rhombohedral YH₂Cl [R3̄m, No. 166]; r2SCAN+rVV10; ab-plane hole mass 0.17 m₀
monoclinic Rb₂HgNp₃O₁₂ [C2/m, No. 12]; DFT (r2SCAN); DOS effective mass m_d* of the conduction band 21 m₀; effective density of states for electrons at room temperature 2.3e+21 per cm³; energy separation to the next conduction band of the same spin 0.01 eV; energy of the opposite-spin conduction band minimum above the CBM 0.01 eV; m*_DOS,h 19 m₀; N_v at room temperature 2.1e+21 per cm³
hexagonal Sr₂Ni₂AsP [P6̄m2, No. 187]; DFT (r2SCAN); optical absorption per unit volume of a small spherical particle in water between 400 and 700 nm 32 μm²/μm³; optical absorption per unit volume of a small spherical particle in water between 700 and 1350 nm 5.7 μm²/μm³
cubic NiSnS [P2₁3, No. 198]; DFT (r2SCAN); formation enthalpy -0.42 eV atom⁻¹